CoPdNi4 [P2/m, monoclinic] | DFT (LDA) (remark: doubtful: it includes the strain energy of another functional's geometry) | ΔE_mix vs. I4/mmm CoNi2 and I4/mmm PdNi2: 35.93 meV atom⁻¹
MgY3O [Pm-3m, cubic] | MACE-MPA-0 (machine-learned potential) | arithmetic mean of the Voigt and Reuss shear moduli: 41.85 GPa | Young's modulus (Voigt–Reuss–Hill average): 105.4 GPa | single-crystal elastic constant C11: 112.3 GPa | single-crystal elastic constant C12: 52.99 GPa | single-crystal elastic constant C44: 52.69 GPa | ω_max(Γ) of the simulation cell: 327.6 cm-1
GaPO2S2 [P1, triclinic] | DFT-PBEsol | E_f: -1.25 eV/atom
MnFe2 [Cmcm] | DFT-HSE06 (remark: without LO-TO splitting) | highest phonon wavenumber at q = 0 (without LO–TO splitting): 314 cm-1